Simulation summary

clean molybdenum (110) versus OH-terminated amorphous SiO2 (4.1 OH/nm²), initial uptake of bis(ethylbenzene)molybdenum after the inhibitor acetylacetone (enol) (100 Pa; a layer with a one-molecule gap in each cell wherever it stays), under 10 Pa of precursor by transition-state theory on optB88-vdW//r2SCAN+rVV10 (no better than guessing on published processes) (remark: r2SCAN+rVV10 missed its lab check on sticking probabilities; first steps on ideal surfaces, not a film's selectivity; one patch of a glass that a learned potential made; the limits are for a further step that takes 1 s or no time; the slab has a lower form; this approach missed its lab check on selectivity; uptake on Mo(110) may be too high; uptake on SiO2 is rough) => minimum log10 ratio of the uptake rate on Mo(110) to that on SiO2 at 150 °C -2.7, minimum log10 ratio of the uptake rate on Mo(110) to that on SiO2 at 250 °C -1.3, minimum log10 ratio of the uptake rate on Mo(110) to that on SiO2 at 350 °C -1.1, upper end of the range of log10(rate on Mo(110) / rate on SiO2) for uptake at 150 °C 0.5, upper end of the range of log10(rate on Mo(110) / rate on SiO2) for uptake at 250 °C 3.0, upper end of the range of log10(rate on Mo(110) / rate on SiO2) for uptake at 350 °C 4.7